amorphous HfO₂ with 6.7 OH/nm², reaction O-H* + Y(MeCp)3 → O-Y(MeCp)2* + MeCpH (Y(MeCp)3 = tris(methylcyclopentadienyl)yttrium) at a full inhibitor layer of (dimethylamino)trimethylsilane (bound by SiMe3(NMe2) + H* → SiC3H9* + C2H7N; 2.5 per nm²), 1.19 nm² cell by r²SCAN+rVV10 (remark: a surface atom is drawn up, over an unknown barrier; an unconfirmed saddle; one patch of a glass that a learned potential made) => transition-state Bader charge of the reacting O atom -1.28 e, transition-state Bader charge of the reacting H atom 0.36 e, transition-state Bader charge of the reacting Y atom 2.03 e, transition-state Bader charge of the reacting C atom -0.21 e
bare (100) face of TiN, tricarbonyl(trimethylenemethane)ruthenium adsorbed on a full inhibitor layer of dichlorodimethylsilane (bound by SiMe2Cl2 → SiC2H6Cl* + Cl*; 1.7 per nm²), 1.78 nm² cell by transition-state theory on rev-vdW-DF2//r²SCAN+rVV10 (remark: not checked against measurements; its electronic state is in doubt; with estimated vibrations) => Arrhenius activation energy Ea,des for desorption of the intact molecule, T = 250 °C 0.89 eV, log10(k_des/s⁻¹) for molecular desorption at 150 °C 6.9, log10(k_des/s⁻¹) for molecular desorption at 250 °C 8.9, log10(k_des/s⁻¹) for molecular desorption at 350 °C 10.3
bare copper(100), reaction C4H9S* → C4H9* + S* at a full inhibitor layer of butanethiol (bound by BuSH → C4H9S* + ½ H2; 5.9 per nm²), 1.01 nm² cell by optB88-vdW//r²SCAN+rVV10 (remark: r2SCAN+rVV10 missed its lab check on layers' densities and losses; the products may lie far above their lowest places) => ΔE_rxn to the adsorbed products 0.50 eV
amorphous MoO₃, OH coverage 4.1 nm⁻² (native MoOx model), reaction O-H* + Hf(NMe2)4 → O-Hf(NMe2)3* + HNMe2 (Hf(NMe2)4 = tetrakis(dimethylamido)hafnium) at a full inhibitor layer of pyridine (bound by pyridine → C5H4N* + H*; 2.0 per nm²), 1.46 nm² cell by rev-vdW-DF2//r²SCAN+rVV10 (remark: not checked against measurements; a structure isn't fully relaxed; its electronic state is in doubt; one patch of a glass that a learned potential made) => ΔE_rxn (separated reactants → adsorbed products) -1.83 eV
amorphous Ta₂O₅ with 4.7 OH/nm², dicarbonyl(methylcyclopentadienyl)(nitrosyl)molybdenum adsorbed, 1.27 nm² cell by r²SCAN+rVV10 (remark: one patch of a glass that a learned potential made; the slab has a lower form) => minimum interatomic distance between O of the adsorbed molecule and H of the substrate surface 1.88 Å, net Bader charge of the adsorbed molecule 0.04 e
hydroxylated monoclinic ZrO₂(1̄11) with 4.5 bridging OH nm⁻², reaction O-H* + Ru(C6H6)(chd) → O-Ru(chd)(C6H6·H)* (Ru(C6H6)(chd) = (benzene)(1,3-cyclohexadiene)ruthenium), 1.33 nm² cell by optB88-vdW//r²SCAN+rVV10 (remark: r2SCAN+rVV10 missed its lab check on barriers; a higher saddle may lie on the way; a lower path may exist) => activation energy from the adsorbed state 2.09 eV, energy of the transition state with respect to the separated reactants 1.07 eV
bare tungsten(110), reaction Hf(MeCp)2Me(OMe) → Hf(MeCp)2(OMe)* + Me* (Hf(MeCp)2Me(OMe) = methoxo(methyl)bis(methylcyclopentadienyl)hafnium) at a full inhibitor layer of aniline (bound by aniline → C6H6N* + ½ H2; 2.7 per nm²), less one molecule per cell,, 1.48 nm² cell, gas at 10 Pa by transition-state theory on rev-vdW-DF2//r²SCAN+rVV10 (remark: not checked against measurements; a lower path may exist; a product has no bond to the surface, and might desorb; an unconfirmed saddle; with estimated vibrations) => lg(k_rev/s⁻¹), T = 250 °C 7.0
amorphous SiO₂ with 4.1 OH/nm², reaction O-[C3H9Si]* + LaCp3 → O-La(C5H5)2* + [C3H9Si]C5H5 (LaCp3 = tris(cyclopentadienyl)lanthanum) at a full inhibitor layer of (dimethylamino)trimethylsilane (bound by SiMe3(NMe2) + H* → SiC3H9* + C2H7N; 2.8 per nm²), 1.45 nm² cell, gas at 10 Pa by transition-state theory on ωB97M-V//r²SCAN+rVV10 (remark: not checked against measurements; a higher saddle may lie on the way; from a constrained structure, not a true saddle; one patch of a glass that a learned potential made; the slab has a lower form; the true top may be higher; with estimated vibrations) => log10(k/s⁻¹) from the adsorbed state at 250 °C -10.6, lg(k_rev/s⁻¹), T = 250 °C 3.9, log10 γ (γ = reaction probability per collision) at 250 °C -19.7
GaN(0001), with OH on three in four of the top Ga atoms and H2O on the rest, reaction Mo(CO)6 → Mo(CO)5* + CO, 1.05 nm² cell, gas at 10 Pa by transition-state theory on optB88-vdW//r²SCAN+rVV10 (remark: r2SCAN+rVV10 missed its lab check on sticking probabilities; the polar slab has an unscreened field; the slab has a lower form) => log10 of the site-normalised net rate (s⁻¹) at 150 °C, parallel reactions not considered -10.8, log10 of the site-normalised net rate (s⁻¹) at 250 °C, parallel reactions not considered -8.8, log10 of the site-normalised net rate (s⁻¹) at 350 °C, parallel reactions not considered -7.4, log10 of the site-normalised net rate (s⁻¹) at 450 °C, parallel reactions not considered -6.3
wurtzite CoO(0001) with 5.7 bridging OH per nm² (a model of cobalt's native oxide), MoCl5 adsorbed on a full inhibitor layer of butylphosphonic acid (bound by BuPO3H2 → PC4H10O3* + H*; 2.8 per nm²), 1.40 nm² cell by transition-state theory on rev-vdW-DF2//r²SCAN+rVV10 (remark: not checked against measurements; this method nearly closes the oxide's gap; with estimated vibrations) => Arrhenius activation energy Ea,des for desorption of the intact molecule, T = 400 °C 1.60 eV, log10(k_des/s⁻¹) for molecular desorption at 250 °C 2.0, log10(k_des/s⁻¹) for molecular desorption at 400 °C 5.5, log10(k_des/s⁻¹) for molecular desorption at 550 °C 7.7
bare ruthenium(0001), reaction [C12H28NSi]* + HfCl4 → Cl* + [C12H28NSi]HfCl3* at a full inhibitor layer of (dimethylamino)dimethyl(octyl)silane (bound by SiMe2(nOct)(NMe2) → SiC12H28N* + ½ H2; 1.9 per nm²), less one molecule per cell,, 1.57 nm² cell by rev-vdW-DF2//r²SCAN+rVV10 (remark: not checked against measurements; from a constrained structure, not a true saddle; the reference layer relaxed to a lower form) => energy of the transition state with respect to the separated reactants 0.45 eV, activation energy from the adsorbed state 0.86 eV
Cl/Si(100)-(2×1) at one Cl per dimer atom, reaction Cl* + Hf(MeCp)2Me(OMe) → Me* + Hf(MeCp)2Cl(OMe) (Hf(MeCp)2Me(OMe) = methoxo(methyl)bis(methylcyclopentadienyl)hafnium), 1.18 nm² cell by r²SCAN+rVV10 => interatomic distance across the newly formed C–Si bond in the relaxed product 1.87 Å
Si₀.₅Ge₀.₅(100)-2×1 surface with one hydrogen atom bonded to each end of every dimer, MoF6 adsorbed, 1.22 nm² cell by transition-state theory on optB88-vdW//r²SCAN+rVV10 (remark: not checked against measurements; an electron probably moves on adsorption; one random arrangement of the alloy) => Arrhenius activation energy Ea,des for desorption of the intact molecule, T = 250 °C 0.67 eV, log10(k_des/s⁻¹) for molecular desorption at 150 °C 6.9, log10(k_des/s⁻¹) for molecular desorption at 250 °C 8.4, log10(k_des/s⁻¹) for molecular desorption at 350 °C 9.4, log10(k_des/s⁻¹) for molecular desorption at 450 °C 10.1
amorphous Al2O3 with 7.2 F per nm², reaction RuCp2 → Ru(C5H5)* + C5H5* (RuCp2 = bis(cyclopentadienyl)ruthenium), 1.11 nm² cell by r²SCAN+rVV10 (remark: a structure isn't fully relaxed; one patch of a glass that a learned potential made; the slab has a lower form) => dTS(Ru–F) of the bond formed in the reaction 2.88 Å, dTS(C–Al) of the bond formed in the reaction 2.19 Å, smallest of the 5 scissile ruthenium–carbon bond distances at the transition state 2.46 Å, longest ruthenium–carbon distance in the transition state among the 5 such bonds broken in the reaction 4.12 Å, minimum possible magnitude of the transition state's imaginary frequency 39 cm-1, zero-point vibrational energy (ZPVE) correction to the transition-state energy vs separated reactants -0.02 eV
NH₂/NH-terminated amorphous Si₃N₄ (4.3 NH₂/nm², 4.3 NH/nm²), reaction NH2* + OctPO3H2 → C8H18O3P* + NH3 (OctPO3H2 = octylphosphonic acid), 2.33 nm² cell, gas at 10 Pa by transition-state theory on rev-vdW-DF2//r²SCAN+rVV10 (remark: not checked against measurements; its edge-sharing tetrahedra may be unusually reactive; one patch of a glass that a learned potential made; other bonds change too; the slab has a lower form) => log10 of the first-order rate constant for desorption of the gaseous product in s⁻¹ at 250 °C 10.8
SiC (4H polytype, (0001) surface, one H bound to each top Si), reaction Si-H* + Ru(dmbd)(CO)3 → Si-Ru(CO)3(dmbd·H)* (Ru(dmbd)(CO)3 = tricarbonyl(2,3-dimethylbutadiene)ruthenium), 0.98 nm² cell, gas at 10 Pa by transition-state theory on r²SCAN+rVV10 (remark: this method missed its lab check on sticking probabilities; on the hexagonally stacked one of this polytype's two terraces; the product can fall back, so it assumes a further step that takes 1 s; with estimated vibrations) => log10 of the site-normalised net rate (s⁻¹) at 150 °C, parallel reactions not considered -28.4, log10 of the site-normalised net rate (s⁻¹) at 250 °C, parallel reactions not considered -25.5, log10 of the site-normalised net rate (s⁻¹) at 350 °C, parallel reactions not considered -23.5, log10 of the site-normalised net rate (s⁻¹) at 450 °C, parallel reactions not considered -22.0
bare Mo(110), reaction Ru(EtCp)(dmpd) → Ru(EtCp)* + dmpd* (Ru(EtCp)(dmpd) = (2,4-dimethylpentadienyl)(ethylcyclopentadienyl)ruthenium), 1.12 nm² cell, gas at 10 Pa by transition-state theory on r²SCAN+rVV10 (remark: this method missed its lab check on sticking probabilities; a higher saddle may lie on the way; crowded by its periodic images; the adsorbed molecule has a nearly broken bond; with estimated vibrations) => log10 of the prefactor of the reaction from the adsorbed state in s⁻¹ at 250 °C 12.8, log10(k/s⁻¹) from the adsorbed state at 250 °C 4.7
pair of bare Ru(0001) and, as its reference, amorphous HfO₂ with 6.7 OH/nm², initial uptake of tris(acetylacetonato)ruthenium with no inhibitor, precursor at 10 Pa by transition-state theory on r²SCAN+rVV10 (no better than guessing on published processes) (remark: this method missed its lab check on sticking probabilities; first steps on ideal surfaces, not a film's selectivity; one patch of a glass that a learned potential made; this approach missed its lab check on selectivity; uptake on Ru(0001) may be too high) => log10 of the Ru(0001)/HfO₂ uptake rate ratio at 250 °C 6.6, log10 of the Ru(0001)/HfO₂ uptake rate ratio at 350 °C 6.8